| Crystal | Case | Theory | Remark | Smallest Ge-Se separation for Ge atoms having 5 neighbors [angstrom] | Distance from 5-coordinate Ge to its farthest Se neighbor [angstrom] |
|---|---|---|---|---|---|
| an SnS-type monolayer of GeSe | at +4% strain along the zigzag axis with the other axis held, uniform polarization reversal at fixed lattice, at the transition state | r2SCAN+rVV10 | not checked against measurements | 2.47 | 3.46 |